DFT results

crystal  symmetry  system  method  remark  static permittivity  measured
scheelite-type NaO4I  I4_1/a, No. 88  +3% (001) biaxial strain, out-of-plane dimension fixed  DFT-PBE  -  12.4  unstrained NaO4I (scheelite structure, I41/a): static permittivity = 6.3 (polycrystal, 298 K)
monoclinic OsRuAs4  P2/m, No. 10  -  DFT-PBE  doubtful  36.1  -
trigonal Mg6S4SeTe  P3m1, No. 156  -  DFT-PBEsol  doubtful  7.3  -
orthorhombic Zn3S2Se  Imm2, No. 44  ε_biax = -3% in the (010) plane  DFT-PBEsol  -  9.2  -